Calculated properties

Task: estimate the optB88-vdW result for MoNbS4 [P-6m2, no. 187] (remark: doubtful: it includes the strain energy of another functional's geometry).
Answer: formation energy -1.12 eV per atom

Q: What does LDA give for GaAlN2 [I4_1/amd, no. 141] (remark: doubtful: it includes the strain energy of another functional's geometry)?
A: The formation energy is -0.94 eV per atom.

Task: estimate the PET-OMAD-S (machine-learned potential) result for SnSi2C3 [P3m1] (remark: doubtful: it includes the strain energy of another functional's geometry).
Answer: formation energy 0.61 eV per atom

Task: estimate the MACE-MPA-0 (machine-learned potential) result for indium germanate [Fd-3m, no. 227].
Answer: formation energy -1.77 eV per atom